First-principles data

When a C atom (in C6H18HfN3; bonded to 3 H and N; one of 6 alike) of reacted Hf(NMe2)4 (split into C6H18HfN3 (on Mo and O) and C2H6N (on Mo)) on Mo(110), with half a layer of O in threefold hollows (2×1) (coverage 0.89 per nm²) is calculated with RPBE ΔSCF on r2SCAN+rVV10 geometries (remark: not checked against measurements; other products may be lower), the C 1s core-level shift (CLS) referenced to C with 3 H and one N as neighbors in the free Hf(NMe2)4 molecule, with the adsorbate-free substrate's work function added is -0.74 eV.